compound  symmetry  case  lab value  theory  calculated VBM–CBM gap [eV]
Hf4SSe7  P3m1  under biaxial strain of +2% in the (0001) plane  -  HSE06@PBE  1.41
KScZr2O6  Amm2  -  -  HSE06+D3(BJ)  5.08
RhCo  P3m1  under biaxial strain of +2.4% in the (0001) plane  -  DFT (PBEsol)  0.00
CaC2  R-3m  -  -  DFT (LDA)  2.55
vacancy-ordered double perovskite Cs2SnCl6  -  -  band gap 3.9 eV (vacancy-ordered double perovskite)  DFT (r2SCAN)  3.20
BiSbSe3  R3m  under biaxial strain of +1% in the (0001) plane  -  DFT (LDA)  0.00
HfMn3Fe3SiGe5  P2  under biaxial strain of +1.6% in the (100) plane  -  DFT (r2SCAN)  0.00
InNaO  P4/mmm  under biaxial strain of +2% in the (001) plane  -  rev-vdW-DF2  0.00